DFT results

crystal & case & functional & result \\
\hline
gas-phase abstraction Ir(acac)3 + H → Ir(CH3C(O)CHC(CH2)O)(acac)2 + H2 & acac: acetylacetonate & ωB97X-D3(BJ) & bond length r(C–H) (reactant 1, reacting bond) 1.10 angstrom; MBO of the reacting C–H bond in reactant 1 0.96; Hirshfeld partial charge on the Ir atom of the first reactant 0.36 e; Hirshfeld partial charge on C at the reaction center of the first reactant -0.11 e \\
transition state of the gas-phase abstraction Rh(acac)(cod) + CH3 → Rh(cyclo[CH2CH2CHCHCH2CHCHCH])(acac) + CH4 & doublet path; acac: acetylacetonate, cod: 1,5-cyclooctadiene & ωB97X-D3(BJ) & C-H distance (breaking bond) 1.27 angstrom; breaking-bond C-H MBO 0.57; length of the forming C–H bond 1.44 angstrom; Mayer's bond order for the nascent carbon-hydrogen bond 0.48 \\
gas-phase abstraction Rh(EtCp)(cod) + CH3 → Rh(cyclo[C(CHCH3)CHCHCHCH])(cod) + CH4 & cod: 1,5-cyclooctadiene & ωB97X-D3(BJ) & bond length r(C–H) (reactant 1, reacting bond) 1.10 angstrom; MBO of the reacting C–H bond in reactant 1 0.93; Hirshfeld partial charge on the Rh atom of the first reactant 0.35 e; Hirshfeld partial charge on C at the reaction center of the first reactant -0.07 e \\
transition state of the gas-phase abstraction Ta((CH3)3CN)(N(CH3)2)3 + CH3 → Ta(CH3C(CH2)(CH3)N)(N(CH3)2)3 + CH4 & along the doublet reaction coordinate & ωB97X-D3(BJ) & C-H distance (breaking bond) 1.33 angstrom; breaking-bond C-H MBO 0.52; length of the forming C–H bond 1.36 angstrom; Mayer's bond order for the nascent carbon-hydrogen bond 0.54 \\
reactant complex of the gas-phase abstraction Mo((CH3)3CN)2Cl2 + CH3 → Mo(CH3C(CH2)(CH3)N)((CH3)3CN)Cl2 + CH4 & doublet state & ωB97X-D3(BJ) & C–H separation for the bond that undergoes scission in the reaction 1.10 angstrom; Mayer bond order of the reaction's scissile C–H bond 0.97; separation of the carbon and hydrogen atoms between which the reaction forms a bond 4.00 angstrom; Mayer bond index of the C-H bond that the reaction creates 0.00 \\
the transition state of the gas-phase abstraction Mo(PhEt)2 + CH3 → Mo(cyclo[C(CH2CH2)CHCHCHCHCH])(PhEt) + CH4 & doublet path; PhEt: ethylbenzene & ωB97X-D3(BJ) & C-H distance (breaking bond) 1.32 angstrom; breaking-bond C-H MBO 0.53; length of the forming C–H bond 1.37 angstrom; Mayer's bond order for the nascent carbon-hydrogen bond 0.54 \\
gas-phase reaction Ir(Me-amd)(CO)$_2$ + NH$_2$ → Ir(CH$_3$NC(CH$_3$)NCH$_2$)(CO)$_2$ + NH$_3$ & Me-amd: N,N'-dimethylacetamidinate & ωB97X-D3(BJ) & bond length r(C–H) (reactant 1, reacting bond) 1.10 angstrom; MBO of the reacting C–H bond in reactant 1 0.95; Hirshfeld partial charge on the Ir atom of the first reactant 0.06 e; Hirshfeld partial charge on C at the reaction center of the first reactant -0.07 e \\
transition state of the gas-phase abstraction Ru(CH3)Cp(CO)2 + O → Ru(CH2)Cp(CO)2 + OH & triplet PES, step 1/2 & ωB97X-D3(BJ) & C–H separation for the bond that undergoes scission in the reaction 1.21 angstrom; Mayer bond order of the reaction's scissile C–H bond 0.69; separation of the oxygen and hydrogen atoms between which the reaction forms a bond 1.35 angstrom; Mayer bond index of the O-H bond that the reaction creates 0.35 \\
reactant complex of the gas-phase abstraction Co(Me-amd)2 + H → Co(CH3NC(CH3)NCH2)(Me-amd) + H2 & triplet; Me-amd: N,N'-dimethylacetamidinate & ωB97X-D3(BJ) & C–H separation for the bond that undergoes scission in the reaction 1.10 angstrom; Mayer bond order of the reaction's scissile C–H bond 0.96; internuclear distance R(H–H) of the bond created by the reaction 3.01 angstrom; Mayer bond index for the H-H bond formed by the reaction 0.00 \\
transition state of the gas-phase abstraction Ru(cymene)(tmm) + CH3 → Ru(cyclo[C(CH(CH2)(CH3))CHCHC(CH3)CHCH])(tmm) + CH4 & doublet path; cymene: p-cymene, tmm: trimethylenemethane & ωB97X-D3(BJ) & C-H distance (breaking bond) 1.32 angstrom; breaking-bond C-H MBO 0.53; length of the forming C–H bond 1.37 angstrom; Mayer's bond order for the nascent carbon-hydrogen bond 0.54 \\
the gas-phase abstraction Co(EtCp)2 + H → Co(cyclo[C(CH2CH2)CHCHCHCH])(EtCp) + H2 & - & ωB97X-D3(BJ) & bond length r(C–H) (reactant 1, reacting bond) 1.10 angstrom; MBO of the reacting C–H bond in reactant 1 0.97; Hirshfeld partial charge on the Co atom of the first reactant 0.11 e; Hirshfeld partial charge on C at the reaction center of the first reactant -0.12 e \\
gas-phase abstraction SiH(N(CH3)2)3 + OH → SiH(N(CH2)(CH3))(N(CH3)2)2 + H2O & - & ωB97X-D3(BJ) & bond length r(C–H) (reactant 1, reacting bond) 1.10 angstrom; MBO of the reacting C–H bond in reactant 1 0.95; Hirshfeld partial charge on C at the reaction center of the first reactant -0.06 e \\
first-order saddle point for formation of In(CH$_2$)(CH$_3$)$_2$ and OH from In(CH$_3$)$_3$ and atomic O via gas-phase abstraction & along the triplet reaction coordinate & ωB97X-D3(BJ) & C-H distance (breaking bond) 1.32 angstrom; breaking-bond C-H MBO 0.50; length of the forming O–H bond 1.18 angstrom; Mayer's bond order for the nascent oxygen-hydrogen bond 0.48 \\
gas-phase abstraction Pt(CH3)2(cod) + NH2 → Pt(CH2)(CH3)(cod) + NH3 & cod: 1,5-cyclooctadiene & ωB97X-D3(BJ) & bond length r(C–H) (reactant 1, reacting bond) 1.10 angstrom; MBO of the reacting C–H bond in reactant 1 0.96; Hirshfeld partial charge on the Pt atom of the first reactant 0.36 e; Hirshfeld partial charge on C at the reaction center of the first reactant -0.27 e \\
gas-phase abstraction Ni(dmap)2 + CH$_3$ → Ni(CH$_3$N(CH$_3$)CH$_2$CH(CH$_2$)O)(dmap) + CH$_4$ & dmap: 1-dimethylamino-2-propoxide & ωB97X-D3(BJ) & bond length r(C–H) (reactant 1, reacting bond) 1.10 angstrom; MBO of the reacting C–H bond in reactant 1 0.96; Hirshfeld partial charge on the Ni atom of the first reactant 0.17 e; Hirshfeld partial charge on C at the reaction center of the first reactant -0.13 e \\
product complex of the gas-phase abstraction Al(CH3CH(CH3)O)(CH3)2 + O → Al(CH3CH(CH3)O)(CH2)(CH3) + OH & in the S = 1 spin state & ωB97X-D3(BJ) & C–H separation for the bond that undergoes scission in the reaction 3.34 angstrom; Mayer bond order of the reaction's scissile C–H bond 0.00; separation of the oxygen and hydrogen atoms between which the reaction forms a bond 0.96 angstrom; Mayer bond index of the O-H bond that the reaction creates 0.94 \\
the transition state of the gas-phase abstraction MoH2(EtCp)2 + CH3 → MoH2(cyclo[C(CHCH3)CHCHCHCH])(EtCp) + CH4 & doublet path & ωB97X-D3(BJ) & C-H distance (breaking bond) 1.29 angstrom; breaking-bond C-H MBO 0.53; length of the forming C–H bond 1.40 angstrom; Mayer's bond order for the nascent carbon-hydrogen bond 0.51 \\
the gas-phase abstraction Nb(CH3O)5 + O → Nb(CH3O)4(HCHO) + OH & - & ωB97X-D3(BJ) & bond length r(C–H) (reactant 1, reacting bond) 1.10 angstrom; MBO of the reacting C–H bond in reactant 1 0.96; Hirshfeld partial charge on the Nb atom of the first reactant 1.00 e; Hirshfeld partial charge on C at the reaction center of the first reactant -0.03 e \\